Computed values

A neutral copper vacancy (V$_\text{Cu}$) in hexagonal Ba4 Cu1 Mg2 Rh1 (P$\bar{6}$m2) (32-atom cell, from the pure elements) was studied in vdW-DF2 (remark: doubtful: it includes the strain energy of another functional's geometry), where its E$_{form}$ equals 0.82 eV.
An antimony-on-gallium substitution (Sb$_\text{Ga}$) in zinc-blende GaAs (1 in 16) was studied in DFT (PBEsol), where its calculated HOMO-LUMO energy gap ΔE$_{HL}$ equals 0.000 eV.
Within PBEsol+DMFT, a sulfur-on-chlorine substitution (S$_\text{Cl}$) (site 1 of 2) in rhombohedral Cl6 Mn1 Na2 Pb1 (R3) (1 in 24) is found to have a maximum long-time d-shell magnetic moment in the paramagnetic phase of 4.868 μ_B and a largest instantaneous d-electron local moment of 4.881 μ_B.
Within DFT (PBEsol), a (010)-oriented surface of monoclinic O4 Ta1 V1 (P2$_1$/c) (4.7 Å film) is found to have a net magnetic moment μ of 0.33 μB per atom.